crystal, space group, system, method, remark, result
MnRh2Ga, Fm-3m, -, WC, -, density of states within about 0.2 eV of the Fermi level 0.658 states/eV per atom; mean Fermi velocity 2.175 10⁵ m/s; spin polarisation near the Fermi level 85.10 %; largest spin moment on one atom 3.385 μB
NbPdSi(010) surface, Pnma, 9.4 Å film, optB88-vdW, doubtful: it includes the strain energy of another functional's geometry, surface energy 2.4 J/m²
Sc4GaN3, P63/mmc, -, GGA-PBEsol, -, density of states within about 0.4 eV of the Fermi level 0.250 states/eV per atom
CsO, Cmce, "(110) surface, 15.9 Å film", HSE12s, -, ionization energy 2.8 eV